Simulation summary

| Crystal | System | Theory | Remark | Result |
|---|---|---|---|---|
| amorphous In-Ga oxide (In:Ga = 1:2) | O atom (bonded to 3 Ga; to 4 Ga without the defect; 1.59 Å from the defect) at an O vacancy (charge 0; the missing O was bonded to 1 In and 2 Ga; nearest metals Ga at 1.7 Å, In at 1.8 Å, Ga at 2.4 Å, Ga at 3.4 Å and Ga at 3.4 Å) | DFT (r2SCAN) | not checked against measurements; a learned potential made the glass; it may ionize in a larger cell; with the core hole its sign may differ | initial-state contribution to the O 1s binding energy shift from the average over O atoms in the defect-free film 0.07 eV; change in the atom's initial-state O 1s binding energy on introducing the defect 0.34 eV |
| reaction Ni(CH2CHCH2)(Cp)* → Ni(CH2CHCH)(Cp)* + H* on Ni-terminated δ-Ni2Si(100) (axes b < a < c) precovered with 4.8 I per nm² | 1.05 nm² cell | RPBE//rev-vdW-DF2 | the barrier may be too high, as the path starts above the reactants' lowest state; the layer rearranges into a higher form than its reference, and a lower one may exist; it binds differently on the clean surface | ΔEa,app (covered − clean), with gas-phase reference states 3.37 eV |
| CoCl2(10-14) with one added CoCl2 unit | added Co atom (originally bonded to 4 Cl) carrying 1 H (the surface has 1 Cl fewer), 1.49 nm² cell | r²SCAN+rVV10 | - | atomic charge of Co from Bader analysis 0.98 e; distance the Co atom is displaced outwards -0.09 Å; shortest Co–surface bond length 2.21 Å; number of surface bonds retained by the Co atom 3 |
| Ta(110) with 0.8 Cl/nm² on the terrace | etch step *TaCl2 + *Cl → TaCl3(g) (the Ta is an adatom, and takes Cl from the terrace), 1.23 nm² cell | transition-state theory on RPBE//r²SCAN+rVV10 | not checked against measurements; a higher saddle may lie on the way; the products lie above the transition state; the saddle may be that of another motion | log10 of the first-order rate constant k (s⁻¹) for crossing the barrier at 25 °C 1.0; log10 of the first-order rate constant k (s⁻¹) for crossing the barrier at 250 °C 6.0; log10 of the first-order rate constant k (s⁻¹) for crossing the barrier at 600 °C 8.7 |
| In-Zn-O in the amorphous phase (In:Zn at. ratio 5:1) | H atom (neighbours In at 1.81 Å (which has 4 O), In at 2.00 Å (5 O); nearest O at 2.56 and 2.73 Å) at an O vacancy with one H 2.8 Å away (charge -1; as H on metal; the missing O was bonded to 2 In and 1 Zn; the metals nearest to the vacant site are In at 1.8 Å, Zn at 1.9 Å, In at 2.5 Å, Zn at 2.7 Å and In at 3.6 Å) | DFT (r2SCAN) | such values missed their lab check, which had only other elements; a learned potential made the glass; it may ionize in a larger cell; metals trap two of the electrons, and in HSE06 such forms are almost never as stable as charge +1 | quadrupolar coupling C_Q(²H) 0.074 MHz; EFG asymmetry parameter η 0.05 |
| gallium vacancy near the interface of SiO2 with the (1-100) surface of GaN | 3.4 Å into the GaN from interface 2, at a site bonded to 4 N, Fermi level at the VBM of GaN, against α-Ga | HISS | one site in one model; the defect moves or rebonds away from this site; a hybrid's energy for a metal is a doubtful reference; not checked against measurements | defect formation energy in charge state +3 4.80 eV; defect formation energy in charge state +2 6.19 eV |
| solid Cr(C13H19)2 (C13H19 has SMILES C=C(C)[CH-]C1=CCC2CC1C2(C)C) | molecular crystal, space group P212121, 8 formula units per primitive cell | rev-vdW-DF2 | - | D_calc 1.248 g/cc; minimum lattice parameter, min(a, b, c) 11.929 Å; second-largest lattice constant 14.749 Å; maximum cell length 24.356 Å |
| reconstructed, initially unterminated m-HfO2(001) with 2 F substituting for each O (11.4 per nm²) | recoil ejection of HfF from the surface, kick along the outward normal to the group HfF as a whole with ligands that it shared with its neighbours, which has 2 Hf-O, 4 Hf-F and 1 F-Hf bonds to the surface and whose Hf lies 1.22 Å below the highest atom, 1.06 nm² cell at 0 K, one trajectory after a recoil of 20.23 eV, the departing fragment being the kicked atoms with any ligands that hung on them, less any that have broken away | r²SCAN molecular dynamics | may be off, as the trajectory didn't conserve energy well | local magnetic moment of the ejected fragment (atomic spheres) at 349.18 fs 0.00 μB; local magnetic moment of the ejected fragment (atomic spheres) at 391.96 fs 0.00 μB |